At the vdW-DF-cx level, LuC₃O₆H₃ in R3m shows a V/N of 9.0 Å3/atom.
At the HSE06 level, CsLi₂RhCl₆ (cesium lithium rhodium chloride) in R3̄ (6 GPa) shows a V/N of 22.4 Å3/atom.
According to PET-MAD-S 1.6 (machine-learned potential), BaCaSnF₈ (barium calcium tin fluoride) in Cm has a V/N of 16.0 Å3/atom.
According to r²SCAN, TiNbAlC (titanium niobium aluminum carbide) in P6̄m2 has a V/N of 14.1 Å3/atom.
At the HSE06 level, Zn2Cd2STe3 in C2 shows a V/N of 29.4 Å3/atom.
At the HSE06+D3(BJ) level, Y₂H₂SeS₃ in Pm (-0.75% axial strain in the [010] direction) shows a V/N of 20.8 Å3/atom.
According to HSE06, BaPd2Ge in R-3m has a V/N of 23.5 Å3/atom.
According to PBEsol, CdZnTe₂ (cadmium zinc telluride) in Pmn2₁ has a V/N of 30.9 Å3/atom.
At the rSCAN level, Pb₂ZrTaO₆ (lead zirconium tantalum oxide) in R3m shows a V/N of 13.9 Å3/atom.
According to revTPSS, Ba₂MgH₆ (barium magnesium hydride) in P3̄m1 has a V/N of 13.8 Å3/atom.
At the r2SCAN+D3(BJ) level, GaCl (gallium chloride) in C2/m shows a V/N of 27.0 Å3/atom.
According to HSE06+D3(BJ), YHCl₂ in P6₃/mmc has a V/N of 18.8 Å3/atom.